{"formula": "CoRuAl2 intermetallic", "sg": "P4/mmm", "xc": "DFT (PBEsol)", "atomic volume [Å³/atom]": 12.3}
{"formula": "Ga2AlP2As", "sg": "P3m1", "xc": "DFT (PBE)", "atomic volume [Å³/atom]": 21.8}
{"formula": "SnSiO4", "sg": "P63mc", "xc": "DFT (PBEsol)", "atomic volume [Å³/atom]": 22.5}
{"formula": "TiTaMoAl9 intermetallic", "sg": "Fmm2", "xc": "PET-OMat-S (machine-learned potential)", "atomic volume [Å³/atom]": 15.6}